Computed values

| compound | symmetry | functional | remark | result |
|---|---|---|---|---|
| SnGeSTe | R3m | mTASK | - | harmonic average of the effective mass of holes over crystal directions 0.067 m0 |
| ordered Sc$_{0.5}$In$_{0.5}$N | P3m1 | MS-B86bl | doubtful | harmonic average of the effective mass of holes over crystal directions 0.502 m0 |
| Cs$_{4}$Si$_{2}$AsP$_{3}$ | Cm | r²SCAN+D4 | - | harmonic average of the effective mass of holes over crystal directions 0.809 m0 |
| HgCPN | P2$_{1}$/m | r²SCAN+SOC | - | harmonic average of the effective mass of holes over crystal directions 0.847 m0 |
| RbICl2 | P63/mmc | GAM | - | harmonic average of the effective mass of holes over crystal directions 2.194 m0; stiffness matrix element C11 10.37 GPa; stiffness matrix element C12 8.05 GPa; stiffness matrix element C13 10.59 GPa; stiffness matrix element C33 21.21 GPa |
| CsSnAlF$_{6}$ | P1 | SG4 | doubtful | harmonic average of the effective mass of holes over crystal directions 2.143 m0 |
| half-Heusler TaIrGe | - | DFT (r2SCAN) | - | harmonic average of the effective mass of holes over crystal directions 0.641 m0; modulus of rigidity (Hill average) 86.41 GPa; polycrystalline Young's modulus (Hill) 228.9 GPa; stiffness matrix element C11 300.6 GPa; stiffness matrix element C12 175.7 GPa |
| NaICl$_{2}$ | P6$_{3}$/mmc | r²SCAN+SOC | - | harmonic average of the effective mass of holes over crystal directions 1.110 m0 |